First-principles data

Task: estimate the SCAN result for SrAgZn2Al [Imm2].
Answer: density of states within about 0.2 eV of the Fermi energy 0.491 states/eV per atom

Q: What does HSE06 give for Sr2CrNbO6 [C2/m] (uniaxial strain ε = +1% along [010]) (remark: not the ground state)?
A: The a-axis lattice constant is 9.608 Å, the b is 5.614 Å, the cell length c is 5.558 Å, the mass density is 5.651 g cm⁻³, the ⟨dNN⟩ is 2.096 Å and the shortest bond length from Sr to its first coordination sphere is 2.596 Å.

Task: estimate the r2SCAN result for Nb2Ti2CN3 [P2/m].
Answer: density of states within about 0.2 eV of the Fermi energy 0.454 states/eV per atom

Task: estimate the PBEsol result for ZnTlInSnP4 [I-4].
Answer: Voigt–Reuss–Hill shear modulus 34.18 GPa, modulus of elasticity (Hill average) 87.51 GPa, highest Gamma-point phonon wavenumber of the calculated cell 339.6 1/cm, ΔH_mix relative to ZnIn2SnP4 (I-42m) and ZnTl2SnP4 (I-42m) 0.601 meV atom⁻¹, ν_VRH 0.280 and longitudinal sound velocity vl (polycrystalline) 4.559 km s⁻¹

Q: What does r2SCAN+SOC give for Ag3CuAl4 [P4/mmm]?
A: The density of states within about 0.2 eV of the Fermi energy is 0.333 states/eV per atom.

Task: estimate the r2SCAN result for AgCuSc2Se4 [I-42m] (uniaxial strain ε = -0.75% along [001]).
Answer: a-axis lattice constant 6.029 Å, cell length c 11.32 Å, mass density 4.658 g cm⁻³, ⟨dNN⟩ 2.495 Å, shortest bond length from Sc to its first coordination sphere 2.577 Å and longest center-to-vertex distance in the Sc coordination polyhedron 2.577 Å

Q: What does PBEsol give for LiSrP [P-6m2] (+1.2% biaxial strain in the (11-20) plane)?
A: The lowest q = 0 optical phonon frequency ν_opt (minus sign if imaginary) is 118.2 1/cm.

Q: What does HSE06+BSE give for CaSiTeO6 [P-6c2]?
A: The binding energy of the lowest Q = 0 exciton is 1.200 eV, the photon energy of the first optically allowed exciton resonance is 4.745 eV and the index of refraction at 589 nm (excitons included) is 1.890.